We ran DFT (r2SCAN) on Ca2GeP2(100) surface [Cmc21] (7.6 Å film) and found that its ionization potential is 3.33 eV. When Ca4BiTe2Br [Cccm] is calculated with DFT (r2SCAN), the formation energy is -1.73 eV per atom. When Ga substituting for Sn in TaFe2Sn [Fm-3m] (1 in 8) is calculated with DFT (r2SCAN) (remark: not the ground state), the lattice constant a is 6.176 Å, the mean distance from the doped site to its 8 nearest neighbours is 2.602 Å and the change in volume per atom is -0.908 %. When C-site F in Ti3TaC2 [P63/mmc] (1 in 16) is calculated with DFT (r2SCAN), the density of states within about 0.4 eV of the Fermi level is 0.605 states/eV per atom.